Simulation summary

## Ni2Si [Pnma], Mo(Ni), lowest-energy inequivalent site, rich limits bounded by the elemental phases or spontaneous vacancy formation, competing compounds not considered
r2SCAN meta-GGA results
remark: not checked against measurements
solution energy of Mo under Ni-rich conditions, relative to bulk Mo: 1.01 eV
solution energy of Mo under Si-rich conditions, relative to bulk Mo: 0.22 eV

## single Ag interstitial in bond-switching amorphous SiO2 of ordinary density, net charge 0, mean of per-cell minimum-energy sites
r²SCAN+rVV10 on r²SCAN geometries results
remark: not checked against measurements; the glass is a bond-switching model
solution energy with respect to elemental bulk Ag: 2.64 eV
solution energy relative to a free Ag atom: -0.53 eV

## Mg atom dissolved interstitially in amorphous La2Si2O7, charge q = +2, E_F − E_VBM = E_g/2, mean of the per-cell minimum-energy sites
HSE06 on r²SCAN geometries results
remark: not checked against measurements; a learned potential made the glass; the glass settled further in some cells
solution energy relative to a free Mg atom: -5.21 eV

## BSG (Si30B8O72, B:Si = 4:15), one triplet O2 molecule, site of lowest insertion energy in one supercell, nearest atom of the unperturbed glass 3.15 Å from its center, tightest contact O–O 3.07 Å
r²SCAN+rVV10 results
remark: not checked against measurements; the glass is a bond-switching model; the search can miss sites where the gas takes an electron or reacts
solution energy (relative to the free gas, negative if bound): -0.33 eV
solution-energy zero-point correction ΔE_ZPE: 0.02 eV

## Mo2C [Pbcn], interstitial F, most stable site, F taken from F2 gas
r²SCAN+rVV10 on rescaled r²SCAN geometries results
remark: not checked against measurements
solution energy without ZPE correction: 0.26 eV
zero-point-corrected dissolution energy (zero-point term from r²SCAN): 0.28 eV

## Ni2Al3 [P-3m1], Ga(Al), lowest-energy inequivalent site, rich limits bounded by the elemental phases or spontaneous vacancy formation, competing compounds not considered
optB86b-vdW on r²SCAN geometries results
remark: not checked against measurements
solution energy of Ga under Ni-rich conditions, relative to bulk Ga: -0.71 eV
solution energy of Ga under Al-rich conditions, relative to bulk Ga: 0.31 eV

## AuAl2 [Fm-3m], Cd(Al)
PBEsol on r²SCAN geometries results
remark: not checked against measurements
defect formation energy of dissolved Cd, chemical potentials fixed by bulk Cd and bulk Al: 0.73 eV

## extra yttrium atom in fluorosilicate glass (SiOF) with F content of 7%, charge q = +3, E_F − E_VBM = E_g/2, mean of the per-cell minimum-energy sites
HSE06 on r²SCAN geometries results
remark: not checked against measurements; the glass is a bond-switching model
solution energy relative to a free Y atom: -3.71 eV

## an extra Pd atom in amorphous Ta50N32O18, relaxed from the largest voids, mean over sites
RPBE on r²SCAN geometries results
remark: not checked against measurements; a learned potential made the glass; the glass settled further at some sites
solution energy with respect to elemental bulk Pd: 1.13 eV

## Mo3Si [Pm-3n], Au(i)
r2SCAN meta-GGA results
remark: not checked against measurements; it pushes an atom of Si off its site
Au defect formation energy (reference: elemental bulk Au): 7.49 eV

## TiB2 [P6/mmm], Ge(Ti), rich limits from the elemental reference phases or the onset of spontaneous vacancy formation, neglecting secondary compound phases
PBEsol on r²SCAN geometries results
remark: not checked against measurements; may not be converged with the cell's size
solution energy of Ge under Ti-rich conditions, relative to bulk Ge: 7.10 eV
solution energy of Ge under B-rich conditions, relative to bulk Ge: 3.72 eV

## NbAl3 [I4/mmm], Sb(Al), energetically preferred site among the inequivalent ones
r2SCAN meta-GGA results
remark: not checked against measurements
defect formation energy of dissolved Sb, chemical potentials fixed by bulk Sb and bulk Al: 1.26 eV

## Re atom dissolved interstitially in amorphous Ni55W45, optimized from starting points in the largest free-volume pockets, avg. over sites
PBEsol on r²SCAN geometries results
remark: not checked against measurements; a learned potential made the glass
solution energy with respect to elemental bulk Re: 0.22 eV

## amorphous-phase Al2SiO5, one Kr atom, min.-energy site, 1 cell, d(center–nearest atom) = 2.42 Å in pristine glass, min. contact d(Kr···O) = 2.79 Å
rev-vdW-DF2 on r²SCAN+rVV10 geometries results
remark: not checked against measurements; a learned potential made the glass; bonds of the glass change
solution energy (relative to the free gas, negative if bound): 0.66 eV

## an extra Ir atom in amorphous HfAl2O5, charge +2, Fermi level at mid-gap, mean over cells' lowest sites
r²SCAN+rVV10 on r²SCAN geometries results
remark: not checked against measurements; a learned potential made the glass; the glass settled further in some cells
solution energy with respect to elemental bulk Ir: 3.28 eV
solution energy relative to a free Ir atom: -4.29 eV

## Mo3Al [Pm-3n], Co(Mo)
RPBE on r²SCAN geometries results
remark: not checked against measurements
defect formation energy of dissolved Co, chemical potentials fixed by bulk Co and bulk Mo: 1.00 eV

## NiSi2 [Fm-3m], V_Ni–H complex, H coordination: 2 Si, incl. E_f(V_Ni) vs. elemental Ni, H source: H2 gas
PBEsol on rescaled r²SCAN geometries results
remark: not checked against measurements
solution energy without ZPE correction: 3.17 eV
zero-point-corrected dissolution energy (zero-point term from r²SCAN): 3.20 eV

## CuAl2 [I4/mcm], Os(Cu)
PBEsol on r²SCAN geometries results
remark: not checked against measurements
defect formation energy of dissolved Os, chemical potentials fixed by bulk Os and bulk Cu: -0.29 eV

## NbB2 [P6/mmm], vanadium at an interstitial site
PBEsol on r²SCAN geometries results
remark: not checked against measurements; it pushes an atom of B off its site
V defect formation energy (reference: elemental bulk V): 8.14 eV

## TiSi2 [Cmcm], V_Si–N complex, lowest-energy Si site, N coordinated by 3 Si and 2 Ti, vacancy formation energy included, N from NH3 with H2 released, Si referenced to the pure element
RPBE on rescaled r²SCAN geometries results
remark: not checked against measurements
solution energy without ZPE correction: 2.45 eV
zero-point-corrected dissolution energy (zero-point term from r²SCAN): 2.05 eV

## TaSi2 [P6_222], Ga(Si), rich limits from the elemental reference phases or the onset of spontaneous vacancy formation, neglecting secondary compound phases
PBEsol on r²SCAN geometries results
remark: not checked against measurements
solution energy of Ga under Ta-rich conditions, relative to bulk Ga: -0.42 eV
solution energy of Ga under Si-rich conditions, relative to bulk Ga: 0.45 eV

## Co atom dissolved interstitially in amorphous Zn2SiO4, net charge 0, mean of per-cell minimum-energy sites
PBEsol on r²SCAN geometries results
remark: not checked against measurements; a learned potential made the glass; charge or spin leaves the guest in some cells
solution energy with respect to elemental bulk Co: 1.75 eV
solution energy relative to a free Co atom: -4.07 eV

## NbN [P-6m2], Ge on N's site
r2SCAN meta-GGA results
remark: not checked against measurements
Ge impurity formation energy, referenced to bulk Ge and N2: 6.62 eV

## HfN [Fm-3m], Be on Hf's site, rich limits set by the pure elements or spontaneous vacancies, ignoring other compounds
optB86b-vdW on r²SCAN geometries results
remark: not checked against measurements
solution energy of Be under Hf-rich conditions, relative to bulk Be: 2.19 eV
solution energy of Be under N-rich conditions, relative to bulk Be: 0.54 eV